Calculated properties

## Sr3Ge4O12 (space group Im-3m)
DFT-r2SCAN results
G: 117 GPa
Young's modulus: 290 GPa

## inverse spinel Mg2O4Sn (space group Imma)
DFT-HSE06 results
calculated minimum direct band gap: 4.48 eV
calculated SOC-corrected band gap: 4.48 eV

## PPd5Zn (space group P4/mmm)
DFT-r2SCAN results
calculated density: 10.12 g/cm3
signed distance to the hull of all other phases (positive above): -14 meV atom⁻¹
E_coh: 4.12 eV/atom
total DOS at the Fermi energy: 0.30 per eV per atom

## Y2InSe (space group Cmcm)
DFT-r2SCAN results
incompressibility: 71 GPa

## LiBC4N4 (space group P-43m)
Boltzmann equation in r2SCAN results
average phonon linewidth-to-frequency ratio at 300 K from the Boltzmann transport equation with r2SCAN: 29.16 %

## La2InTe (space group Cmcm)
DFT-HSE06 results
atomic volume: 33.5 Å3/atom

## Ba2O7U2 (space group Imma)
Boltzmann equation in r2SCAN+U results
remark: without scattering by spins
κ_L,max/κ_L,min at 300 K from the r²SCAN+U phonon BTE: 1.08
lattice thermal conductivity along the least conductive direction at 300 K (BTE, r2SCAN+U): 1.58 W/m·K
average lattice thermal conductivity at 300 K (r2SCAN+U): 1.64 W/m·K

## GeO3Pb (space group R-3)
strained cells' levels (r2SCAN, without spin-orbit coupling) results
deformation potential Ξ of the conduction band: 2.6 eV

## Ge2Zr (space group Cmcm)
r2SCAN, from the optical spectrum results
intraband plasma frequency: 3.52 eV

## Co3GdSi2 (space group Imma)
DFT-r2SCAN results
maximum local magnetic moment: 7.06 μB
μ_0M_s: 1.01 T
magnitude of the spin polarisation P at the Fermi energy: 22 %
ferromagnetic stabilization energy relative to the lowest competing magnetic order: 7 meV per magnetic atom

## O7Pb2Y2 (space group Fd-3m)
DFT-r2SCAN results
κ_ph,a (300 K, r2SCAN BTE): 4.62 W/m·K
lattice thermal conductivity along the b axis at 300 K (BTE, r2SCAN): 4.62 W/m·K
lattice contribution to the c-axis thermal conductivity at 300 K from Boltzmann transport theory at the r2SCAN level: 4.62 W/m·K
phonon MFP at 50% of cumulative κ_L at 300 K from the Boltzmann transport equation with r2SCAN: 84.1 nm
isotopically pure average lattice thermal conductivity at 300 K (r2SCAN, BTE): 4.63 W/m·K
Γ_4ph/Γ_total of heat-carrying phonons at 300 K (r2SCAN, BTE): 8.0 %

## Ba2LaNbO6 (space group C2/m)
DFT-r2SCAN results
net spin moment: 0.00 μ_B/atom